{"compound": "CaZnO₂ (calcium zinc oxide)", "space_group": "P3₁21", "method": "DFT-r2SCAN", "electronic contribution to the dielectric constant": 3.63, "refractive index (RI)": 1.91, "birefringence magnitude": 0.006, "optical reflectivity at photon energies below E_g": 0.097, "electronic part of the polarisability (α_el) [Å³ per formula unit]": 6.13, "highest LO frequency of the IR-active modes [cm-1]": 631}
{"compound": "NiRh2O4", "space_group": "I41/amd", "method": "DFT-HSE06", "electronic contribution to the dielectric constant": 6.20, "refractive index (RI)": 2.49, "birefringence magnitude": 0.004, "optical reflectivity at photon energies below E_g": 0.182, "electronic part of the polarisability (α_el) [Å³ per formula unit]": 11.7}